Crystal	Theory	Remark	Result
Cu2O, doped with 10^17.1 cm⁻³ Na, grown at 900 °C with anion share 0.62	HSE06 with PBEsol spin-orbit and vibrational shifts	-	acceptor depth 0.145 eV
CuScO2 doped to 10^20.3 cm⁻³ with calcium and grown in a hydrogen ambient (10^0 bar, 1100 °C, anion share 1, copper share 1)	VASP (PBEsol with hybrid band edges)	hydrogen from H2 or its compound with the anion, whichever gives it the lower chemical potential	acceptor depth 0.256 eV
CuGaSe2, doped with 10^15 cm⁻³ Be, grown at 350 °C with anion share 1 and copper share 0.5	VASP (PBEsol)	-	acceptor depth 0.0408 eV; log10 of the compensating charge density in e/cm³ 18.52; supersaturation Δμ -0.610 eV
cubic GaN doped with magnesium to a concentration of 10^16.5 cm⁻³ and annealed at 900 °C after growth at 1200 °C, anion share 1 and a hydrogen pressure of 10^−1 bar	VASP (PBEsol)	hydrogen from H2 or its compound with the anion, whichever gives it the lower chemical potential	acceptor depth 0.127 eV
magnesium-doped AlN with a dopant concentration of 10^17 cm⁻³, grown at 1250 °C with anion share 1 and a hydrogen partial pressure of 10^0 bar	VASP (PBEsol)	hydrogen from H2 or its compound with the anion, whichever gives it the lower chemical potential	acceptor depth 0.253 eV
CuInSe2 grown at 600 °C (anion share 1, Cu share 0.76) with Li at a doping level of 10^18 cm⁻³	HSE with 33% exact exchange	-	acceptor depth 0.0386 eV; supersaturation Δμ -0.658 eV
beryllium-doped BP with a dopant concentration of 10^18 cm⁻³, annealed at 575 °C after growth at 1100 °C, an anion share of 0.35 and a hydrogen partial pressure of 10^−3 bar	HSE (25% exact exchange, 33% in cubic BN)	-	acceptor depth 0.0820 eV
gallium-doped GeO2 with a dopant concentration of 10^15 cm⁻³, annealed at 1100 °C after growth at 1100 °C, an anion share of 1 and a hydrogen partial pressure of 10^0 bar	HSE (33% exact exchange) with charged-cell correction	hydrogen from H2 or its compound with the anion, whichever gives it the lower chemical potential	acceptor depth 0.682 eV
ZnTe:P ([P] = 10^17.65 cm⁻³, growth temperature 750 °C, anion share 0.6)	HSE (33% exact exchange) with PBEsol spin-orbit shift	-	acceptor depth 0.0447 eV
ZnTe:Ag ([Ag] = 10^16.9 cm⁻³, growth temperature 620 °C, anion share 1)	HSE (33% exact exchange) with PBEsol spin-orbit shift	-	acceptor depth 0.0865 eV
AlN–4% GaN solid solution with 10^16 cm⁻³ Mg doping, grown at 1150 °C (anion share 1)	VASP (PBEsol)	-	acceptor depth 0.251 eV
InSe, doped with 10^17.45 cm⁻³ Cd, grown at 650 °C with anion share 0.8	HSE06 defect energies with PBEsol spin-orbit shift	-	acceptor depth 0.137 eV
zinc-doped GaP with a dopant concentration of 10^18.3 cm⁻³, annealed at 625 °C after growth at 800 °C, an anion share of 0.5 and a hydrogen partial pressure of 10^−1.5 bar	HSE (33% exact exchange) with charged-cell correction	-	acceptor depth 0.0474 eV
cadmium-doped GaN with a dopant concentration of 10^15.5 cm⁻³, annealed at 800 °C after growth at 800 °C, an anion share of 1 and a hydrogen partial pressure of 10^0 bar	VASP (PBEsol with hybrid band edges)	hydrogen from H2 or its compound with the anion, whichever gives it the lower chemical potential	acceptor depth 1.04 eV
WSe2:Ta ([Ta] = 10^20.65 cm⁻³, growth temperature 1000 °C, anion share 0.6)	HSE06 with charged-cell correction	-	acceptor depth 0.151 eV
CuGaO2 grown at 700 °C (anion share 0.7, Cu share 1) with Mg at a doping level of 10^20.7 cm⁻³	HSE06 with PBEsol spin-orbit and vibrational shifts	-	acceptor depth 0.452 eV
GaSb:Be ([Be] = 10^18.4 cm⁻³, growth temperature 450 °C, anion share 0.55)	HSE (33% exact exchange) with PBEsol spin-orbit shift	-	acceptor depth 0.0107 eV
(Mg, In)-codoped AlN (10^15.7 and 10^19 cm⁻³, respectively) grown at 1100 °C with anion share 1 under a hydrogen partial pressure of 10^0 bar and post-annealed at 850 °C	HSE (33% exact exchange)	hydrogen from H2 or its compound with the anion, whichever gives it the lower chemical potential	acceptor depth 0.908 eV
SnS–10% SnSe solid solution with 10^18.55 cm⁻³ Na doping, grown at 400 °C (anion share 0.85)	HSE (33% exact exchange)	-	acceptor depth 0.00156 eV
lithium-doped ZnO with a dopant concentration of 10^15.1 cm⁻³, annealed at 1100 °C after growth at 1300 °C, an anion share of 1 and a hydrogen partial pressure of 10^0 bar	VASP (PBEsol with hybrid band edges)	hydrogen from H2 or its compound with the anion, whichever gives it the lower chemical potential	acceptor depth 0.400 eV
boron-doped silicon with a dopant concentration of 10^18.8 cm⁻³, grown at 1200 °C under a hydrogen partial pressure of 10^0 bar	HSE (25% exact exchange in Si, 33% in Ge)	-	acceptor depth 0.0283 eV